Simulation summary

With r²SCAN, we obtain for MnSb2O4 (space group P42/mbc) a spin polarisation of a current along its best direction of 0.0 %, a largest altermagnetic splitting of 0.00 eV, a mean altermagnetic splitting of 0.000 eV and a lead of the best altermagnetic order over the best other of -25.5 meV per magnetic atom.
With r2SCAN+rVV10, we obtain for rocksalt MgS a formation energy of -1.70 eV per atom. In experiments on it, the formation enthalpy is -348 kJ/mol, or -1.8 eV/atom (niningerite, 298.15 K).
With r2SCAN+U+rVV10, we obtain for Rb3Fe2Cl9 (space group P-3m1, no. 164) a density of 3.21 g/cm³ and an energy above competing phases of -28 meV/atom.
Calculations on LaNiO2 (space group P4/mmm, no. 123) with r²SCAN yield a volume of 13.1 Å³ per atom.
With r²SCAN, we obtain for VO (space group Amm2) a formation energy of -2.20 eV per atom. As measured, VO (face-centred cubic, Fm-3m) has a formation enthalpy of -431.8 kJ/mol (298 K).
Calculations on La2NiMnO6 (space group Fm-3m) with r2SCAN+U yield a volume of 11.5 Å³ per atom.
Calculations on PrIr4B4 (space group P42/n, no. 86) with PBE yield a bulk modulus of 233 GPa.
With r²SCAN, we obtain for Cs2SrF4 (space group Pbam, no. 55) a density of 4.26 g/cm³, an energy above competing phases of 37 meV/atom and a cohesive energy of 4.37 eV/atom.
With G₀W₀@r2SCAN, before the exciton, we obtain for Li2(ClO2)(ClO4) (space group Pmn21) a calculated band gap by G0W0, before the exciton of 7.51 eV.
Calculations on ordered Rb0.5Na0.5ZnP (space group P-3m1, no. 164) (gap: HSE06, wavelength: 589, thickness: 500) with r²SCAN yield a calculated Kane energy of the transition across the least direct gap of 5.58 eV.
With r²SCAN, we obtain for TaNiIr2 (space group Cmcm, no. 63) a largest atomic moment of 0.39 μB, a magnetisation of 0.13 T, a size of the spin polarisation at Fermi level of 0.0 % and a lead of parallel spins over the best other order of 5 meV per magnetic atom.
With r²SCAN, we obtain for BeB2CN4 (space group I-4, no. 82) a volume of 6.0 Å³ per atom.
With r²SCAN, we obtain for Sr3Lu2O6 (space group R-3c, no. 167) a formation energy of -3.31 eV per atom.
With r²SCAN, we obtain for CaHf3Se6Cl2 (space group R-3m, no. 166) a volume of 27.2 Å³ per atom.
Calculations on Cs2ZnPdF6 (space group I4/mmm, no. 139) with r2SCAN+rVV10 yield a formation energy of -2.48 eV per atom.
With r²SCAN, we obtain for LiCd2 (space group Immm, no. 71) a formation energy of -0.21 eV per atom.
With r²SCAN, we obtain for Te6ICl2 (space group C2/m) an electronic permittivity by r2SCAN of 10.11.
With r2SCAN+rVV10, harmonic, we obtain for Cs2BaSnTe4 (space group I-42m) a lowest optical phonon at Γ (negative if imaginary) by r2SCAN of 37 cm⁻¹, a highest phonon at Γ without the LO shift by r2SCAN of 173 cm⁻¹, a lowest phonon among the waves that double the cell (negative if imaginary) by r2SCAN of -27 cm⁻¹, a most imaginary phonon (negative, or 0 if there is none) by r2SCAN of -27 cm⁻¹ and a top of the phonon spectrum by r2SCAN of 180 cm⁻¹.
Calculations on KTiS2 (space group R-3m, no. 166) with r²SCAN yield a formation energy of -1.59 eV per atom.
Calculations on Ba4O2TeSe (space group P4mm, no. 99) with r2SCAN+rVV10 yield a calculated band gap of 2.23 eV.
With r²SCAN, we obtain for Mg2Mn3Ni8Sn3 (space group Pm-3m, no. 221) a largest atomic moment of 3.77 μB, a magnetisation of 0.73 T, a size of the spin polarisation at Fermi level of 37 % and a lead of parallel spins over the best other order of 29 meV per magnetic atom.
Calculations on VPdAs (space group P4/nmm, no. 129) with r²SCAN yield a density of 8.24 g/cm³, an energy above competing phases of 119 meV/atom, a cohesive energy of 4.27 eV/atom and a states at Fermi level of 0.52 per eV per atom.
Calculations on Mn2TiIrO6 (space group R3, no. 146) with r2SCAN+U yield a volume of 10.9 Å³ per atom.
With r²SCAN, we obtain for CuMo2Cl7 (space group P-1) a net magnetic moment of 0.00 μB per atom.